Computed values

Formula  Case  Functional  Remark  Result
aqueous reaction with reactants S(O)2(OH)(OOH) and SiF2(OH)(CH2SiH3) and products H2SO4 and SiF2(OH)(OCH2SiH3)  undissociated molecules at 1 mol/L in pure water, no explicit solvent  DLPNO-CCSD(T)/CBS//B3LYP-D4 plus ωB97M-V/SMD solvation  checked against only a few measurements  Gibbs free energy of reaction at 25 °C -325.9 kJ mol⁻¹
aqueous reaction with reactants NH2OH and GeH4 and products GeH3(ONH2) and H2  undissociated molecules at 1 mol/L in pure water, no explicit solvent  ωB97M-V/SMD//B3LYP-D4  checked against only a few measurements  Gibbs free energy of reaction at 25 °C 9.2 kJ mol⁻¹; change in electronic energy on reaction 12.0 kJ mol⁻¹